Relaxed structures from a DFT study of the reaction H2* → 2 H* on Al-terminated Al3Ta(110) precovered with 15.8 Ta per nm²

They can include metastable forms and reference structures, such as a clean host or a free molecule. Learned potentials proposed many of the starting structures, and made any amorphous part.

A slab (Al66Ta40), relaxed in rev-vdW-DF2 with the first 48 atoms held:
106
Lattice="10.8783 0 0 -2.7196 12.8247 0 0 0 25" pbc="T T F"
Al 1.36 2.138 6
Al 4.079 2.138 6
Al 6.799 2.138 6
Al 9.518 2.138 6
Al -1.36 6.412 6
Al 1.36 6.412 6
Al 4.079 6.412 6
Al 6.799 6.412 6
Al -1.36 10.687 6
Al 1.36 10.687 6
Al 4.079 10.687 6
Al 6.799 10.687 6
Al 0 0 7.36
Ta 2.72 0 7.36
Al 5.439 0 7.36
Ta 8.159 0 7.36
Ta 0 4.275 7.36
Al 2.72 4.275 7.36
Ta 5.439 4.275 7.36
Al 8.159 4.275 7.36
Al 0 8.55 7.36
Ta 2.72 8.55 7.36
Al 5.439 8.55 7.36
Ta 8.159 8.55 7.36
Al 1.36 2.138 8.72
Al 4.079 2.138 8.72
Al 6.799 2.138 8.72
Al 9.518 2.138 8.72
Al -1.36 6.412 8.72
Al 1.36 6.412 8.72
Al 4.079 6.412 8.72
Al 6.799 6.412 8.72
Al -1.36 10.687 8.72
Al 1.36 10.687 8.72
Al 4.079 10.687 8.72
Al 6.799 10.687 8.72
Ta 0 0 10.079
Al 2.72 0 10.079
Ta 5.439 0 10.079
Al 8.159 0 10.079
Al 0 4.275 10.079
Ta 2.72 4.275 10.079
Al 5.439 4.275 10.079
Ta 8.159 4.275 10.079
Ta 0 8.55 10.079
Al 2.72 8.55 10.079
Ta 5.439 8.55 10.079
Al 8.159 8.55 10.079
Al 4.08 2.141 11.442
Al 6.802 2.138 11.447
Al 4.08 6.409 11.441
Al 6.802 6.413 11.44
Al -1.358 10.689 11.447
Al 1.365 10.685 11.445
Al 6.8 10.683 11.448
Al 1.36 2.145 11.455
Al 9.522 2.146 11.456
Al -1.357 6.414 11.46
Al 1.362 6.416 11.457
Al 4.085 10.683 11.452
Al 0.014 0.006 12.771
Ta 2.727 0.009 12.784
Al 2.726 4.269 12.781
Ta 5.444 4.277 12.783
Al 8.162 4.277 12.781
Ta 2.735 8.539 12.805
Al 5.449 8.537 12.77
Ta 8.164 8.543 12.811
Al 0.013 8.574 12.793
Al 2.729 12.816 12.767
Ta 5.45 12.819 12.802
Ta 0.001 4.287 12.851
Al 6.772 2.125 14.204
Al 1.323 2.154 14.227
Al 4.025 2.152 14.189
Al 9.473 2.173 14.221
Al 1.314 6.433 14.225
Al 4.04 6.373 14.188
Al 6.778 6.407 14.183
Al 9.498 6.406 14.233
Al -1.383 10.688 14.203
Al 1.313 10.662 14.201
Al 4.04 10.683 14.216
Al 6.767 10.659 14.205
Ta 5.34 0.002 15.457
Ta 2.654 4.28 15.471
Ta 8.058 4.277 15.476
Ta 5.379 8.518 15.48
Ta -0.079 8.609 15.472
Ta 8.056 12.819 15.461
Ta 2.643 0.007 15.656
Ta 5.377 4.226 15.658
Ta -0.042 4.294 15.712
Ta 2.691 8.486 15.658
Ta 8.107 8.51 15.666
Ta 5.372 12.794 15.67
Ta 4.14 1.961 17.026
Ta 9.583 1.996 17
Ta 1.419 2.304 17.027
Ta 6.874 2.276 17.045
Ta 6.702 6.323 16.98
Ta 4.119 6.456 16.991
Ta -1.298 10.546 17.019
Ta 4.109 10.501 17.023
Ta 6.869 10.805 17.008
Ta 1.42 10.851 17.009
